Calculated properties

* NiO<sub>2</sub>Rb<sub>3</sub>, (100)-oriented film, around 9 Å in thickness: MS-B86bl highest spin magnetic moment among all atomic sites 0.849 μB
* RbAuTe (P63/mmc), K at the Rb position, 1 in 8: HSE03 calculated energy of the lowest unoccupied state relative to the highest occupied state 0.000 eV
* Al<sub>3</sub>As<sub>2</sub>B<sub>2</sub>P<sub>3</sub> (R3m), point defect Al<sub>B</sub>[0] (next to 1 P), relative to the pure elements, supercell of 70 atoms: PBEsol defect formation energy -0.96 eV
* In<sub>2</sub>Se (P-3m1), (0001) surface plane, slab thickness = 11.1 Å: PBEsol surface energy γ 0.37 J/m²
* Cu2In (Fd-3m), Ga substituting for In, 1 in 8: HSE06 (remark: doubtful) density of states within about 0.4 eV of the Fermi energy 0.234 states/eV per atom
* Tm, (001)-oriented film, ca. 8 Å thick, outermost thulium exchanged for zirconium: LDA (VWN) calculated energy band gap 0.00 eV
* CoSe<sub>2</sub>, (100)-oriented film, around 9 Å in thickness: PBEsol+DMFT largest local d moment surviving at long times in the paramagnet 0.388 μB, maximum equal-time d-shell moment 1.419 μB, mass enhancement factor 1.661
* CaP<sub>4</sub> (P2<sub>1</sub>/c), (0 1 0) surface plane, slab thickness = 7.7 Å: HSE06 EA 3.34 eV
* AlHfNiPd (P6<sub>3</sub>mc), (10-10) surface plane, slab thickness = 10.8 Å: r2SCAN workfunction 3.85 eV
* AgAu<sub>9</sub>In<sub>2</sub> (P4/mmm), point defect Ag<sub>Au</sub>[0] (site 3 of 4), relative to the pure elements, supercell of 24 atoms: PBEsol defect formation energy -0.04 eV
* RhSSb (P2<sub>1</sub>3), (0 0 1) surface plane, slab thickness = 6.0 Å: r2SCAN EA 4.53 eV
* Nb<sub>2</sub>Rh<sub>9</sub>Zn (P4/mmm), point defect Zn<sub>Nb</sub>[0], supercell size: 48 atoms: r2SCAN density of states within about 0.4 eV of the Fermi energy 0.829 states/eV per atom